| Formula | Case | Theory | Remark | Transition-state energy relative to the separately adsorbed reactants [eV] |
|---|---|---|---|---|
| HI* + O* → OH* + I* on the mixed cobalt–silicon-terminated (100) surface of CoSi | - | rev-vdW-DF2 | this method missed its lab check | 0.25 |
| reaction Ir(CH2CHCHCH2)(Cp)* + H* → Ir(CH2CHCHCH2)* + CpH* on Ir(211) | - | RPBE//rev-vdW-DF2 | the barrier may be far too high, as the path may not begin at the reactant's lowest pose; DFT didn't follow the whole path | 2.33 |
| reaction of adsorbed hfac with adsorbed NH₃ to give adsorbed Hhfac and adsorbed NH₂ on Ru(0001) | Hhfac: hexafluoroacetylacetone (enol), hfac: hexafluoroacetylacetonate | RPBE//rev-vdW-DF2 | a lower minimum lies just before the saddle | 0.96 |
| reaction MoCp2* + H* → Mo(Cp)* + CpH* on Si-terminated tetragonal MoSi2(112) | - | optB88-vdW//rev-vdW-DF2 | the same calculation in rev-vdW-DF2 missed its lab check; the surface itself rearranges; the saddle is only one stage's, and another may be higher; DFT didn't follow the whole path | 1.28 |